Simulation summary

[PBE] Cr2Co4GeTe in P4/mmm, no. 123: theoretical density = 8.73 g cm⁻³, E_compound − E_competing phases = 200 meV per atom, cohesive energy E_c = 4.20 eV atom⁻¹, electronic DOS g(E_F) = 0.58 per eV per atom
[r²SCAN] HgMo2F6 in Fm-3m, no. 225: theoretical density = 5.86 g cm⁻³, E_compound − E_competing phases = 149 meV per atom, cohesive energy E_c = 4.05 eV atom⁻¹
[r²SCAN] Si3N4 in P2/m, no. 10: theoretical density = 2.98 g cm⁻³, E_compound − E_competing phases = 56 meV per atom, cohesive energy E_c = 5.96 eV atom⁻¹; vs experimental value: Si3N4 (hexagonal): density = 3.2 g/cm³ (293 K), cohesive energy = 5.93 eV per atom (atomization energy from thermochemical data at 298 K)
[r²SCAN] KV2H7 in Amm2: theoretical density = 2.32 g cm⁻³, E_compound − E_competing phases = 2 meV per atom, cohesive energy E_c = 2.91 eV atom⁻¹
[PBE] MoCl3·H2O in P-1: theoretical density = 2.58 g cm⁻³, E_compound − E_competing phases = 11 meV per atom, cohesive energy E_c = 3.60 eV atom⁻¹
[r²SCAN] Na3OsO5 in P3121, no. 152: theoretical density = 4.80 g cm⁻³, E_compound − E_competing phases = -21 meV per atom, cohesive energy E_c = 4.39 eV atom⁻¹
[r²SCAN] Pt(O2)F6 in P-1, no. 2: theoretical density = 4.48 g cm⁻³, E_compound − E_competing phases = -48 meV per atom, cohesive energy E_c = 2.86 eV atom⁻¹, electronic DOS g(E_F) = 0.58 per eV per atom
[r²SCAN] MnPdHg8 in I4mm, no. 107: theoretical density = 12.03 g cm⁻³, cohesive energy E_c = 1.18 eV atom⁻¹, electronic DOS g(E_F) = 0.29 per eV per atom